Computed values

r2SCAN+rVV10 gives H2O adsorbed on a full inhibitor layer of hexafluoroacetylacetone (enol) (bound by Hhfac → C5HO2F6* + ½ H2; 2.7 per nm²) on clean (111) facet of Cu (1.48 nm² supercell) (remark: includes a rearrangement of the surface) a shortest O–Cu distance between the molecule and the surface (O in the molecule, Cu in the surface) of 2.02 Å, a shortest H–O distance between the molecule and the surface (H in the molecule, O in the surface) of 1.71 Å and a Bader charge of the adsorbate of 0.06 e.